Computed values

r²SCAN ΔSCF on r²SCAN+rVV10 geometries run on α-cristobalite SiO2(101) with 4.9 single silanols per nm², Si atom (in C2H9N2Si; bonded to H and 2 N, and to O of the surface) of the adsorbed product of the step O-SiH(NMe2)2* + NH3 → O-SiH(NH2)(NMe2)* + HNMe2 (earlier: SiH(NMe2)3 binds at O-H and loses NMe2 as HNMe2), coverage 0.61 per nm² (remark: not checked against measurements; the product may have lower forms) finished: core-level Si 2p3/2 binding-energy shift (relative to Si bonded to H and 3 N in gaseous SiH(NMe2)3) = 1.43 eV, initial-state part of the Si 2p3/2 shift (relative to Si bonded to H and 3 N in gaseous SiH(NMe2)3) = 1.71 eV, final-state (screening) part of the Si 2p3/2 shift (relative to Si bonded to H and 3 N in gaseous SiH(NMe2)3) = -0.28 eV
PBEsol ΔSCF on r²SCAN+rVV10 geometries run on hydroxylated (0001) surface of α-Al2O3 with a bridging OH density of 15.3 nm⁻², Si atom (in a molecule with no bond to the surface; bonded to N and 3 C) of intact adsorbed SiMe3(NEt2), coverage 0.73 per nm² (remark: not checked against measurements) finished: core-level Si 2p3/2 binding-energy shift (relative to Si bonded to N and 3 C in gaseous SiMe3(NEt2)) = -0.63 eV
HSE06 ΔSCF on r²SCAN+rVV10 geometries run on hydroxyl-covered wurtzite-type ZnO(0001) bearing 5.6 bridge-bonded OH groups per square nanometer, Si atom (in ClH2Si; bonded to 2 H and Cl, and to O of the surface) of reacted SiH2Cl2 (split into ClH2Si (on O) and Cl (on Zn)), coverage 0.92 per nm² (remark: not checked against measurements; the slab has an unscreened polarization field; other products may be lower) finished: core-level Si 2p3/2 binding-energy shift (relative to Si bonded to 2 H and 2 Cl in gaseous SiH2Cl2) = -3.84 eV
PBEsol ΔSCF on r²SCAN+rVV10 geometries run on p(2×2) asymmetric-dimer reconstruction of clean Ge(100), Si atom (bonded to N and 3 C; one of 2 alike) of intact adsorbed SiMe3(NHSiMe3), coverage 0.78 per nm² (remark: not checked against measurements) finished: core-level Si 2p3/2 binding-energy shift (relative to Si bonded to N and 3 C in gaseous SiMe3(NHSiMe3)) = 0.14 eV
HSE06 ΔSCF on r²SCAN+rVV10 geometries run on bare monoclinic-phase ZrO2 (-111) substrate, Si atom (bonded to 2 H and 2 N, and to O of the surface) of intact adsorbed SiH2(NEt2)2, coverage 0.75 per nm² (remark: not checked against measurements) finished: core-level Si 2p3/2 binding-energy shift (relative to Si bonded to 2 H and 2 N in gaseous SiH2(NEt2)2) = -0.01 eV
PBEsol ΔSCF on r²SCAN+rVV10 geometries run on clean (100)-oriented TiN surface, Si atom (in Cl3Si; bonded to 3 Cl, and to Ti of the surface; one of 2 alike) of the adsorbed product of the step Si2Cl6 → SiCl3* + SiCl3* (SiCl3 = trichlorosilyl), coverage 0.86 per nm² (remark: not checked against measurements; the product may have lower forms) finished: core-level Si 2p3/2 binding-energy shift (relative to Si bonded to 3 Cl and Si in gaseous Si2Cl6, after adding the adsorbate-free surface's work function) = -4.29 eV
RPBE ΔSCF on r²SCAN+rVV10 geometries run on adsorbate-free W (110) facet, Si atom (bonded to N and 3 C) of intact adsorbed SiMe3(NEt2), coverage 0.88 per nm² (remark: not checked against measurements; the hole is probably overscreened in this small cell) finished: core-level Si 2p3/2 binding-energy shift (relative to Si bonded to N and 3 C in gaseous SiMe3(NEt2), after adding the adsorbate-free surface's work function) = 0.24 eV
RPBE ΔSCF on r²SCAN+rVV10 geometries run on Ru(0001) surface with a monolayer of hydrogen adsorbed at fcc hollow sites, Si atom (bonded to 4 H, and to 3 Ru of the surface) of intact adsorbed SiH3, coverage 0.99 per nm² (remark: not checked against measurements; a bond of the surface opens) finished: core-level Si 2p3/2 binding-energy shift (relative to Si bonded to 4 H in gaseous SiH4, after adding the adsorbate-free surface's work function) = -2.27 eV
PBEsol ΔSCF on r²SCAN+rVV10 geometries run on clean β-Ga2O3(010) slab, Si atom (in H8NSi3; bonded to 3 H and N; Si-N 1.78 Å) of reacted trisilylamine (split into H8NSi3 (on Ga and O) and H (on Ga)), coverage 0.73 per nm² (remark: not checked against measurements; the surface is metastable, as it has a lower form; other products may be lower) finished: core-level Si 2p3/2 binding-energy shift (relative to Si bonded to 3 H and N in gaseous SiH3(NSi2H6)) = 0.65 eV
PBEsol ΔSCF on r²SCAN+rVV10 geometries run on clean (10-10)-oriented AlN surface, Si atom (in C5H16NSi2; bonded to N and 3 C) of reacted SiMe3(NHSiMe3) (split into C5H16NSi2 (on Al and N) and CH3 (on Al)), coverage 0.59 per nm² (remark: not checked against measurements; other products may be lower) finished: core-level Si 2p3/2 binding-energy shift (relative to Si bonded to N and 3 C in gaseous SiMe3(NHSiMe3)) = 0.23 eV
HSE06 ΔSCF on r²SCAN+rVV10 geometries run on bare monoclinic-phase HfO2 (001) substrate, Si atom (bonded to N and 3 C; Si-N 1.72 Å, Si-C 1.85 to 1.93 Å) of intact adsorbed SiMe3(NHSiMe3), coverage 0.95 per nm² (remark: not checked against measurements; the surface is metastable, as it has a lower form; at best metastable, as a reacted form is lower; a bond of the surface opens) finished: core-level Si 2p3/2 binding-energy shift (relative to Si bonded to N and 3 C in gaseous SiMe3(NHSiMe3)) = 0.39 eV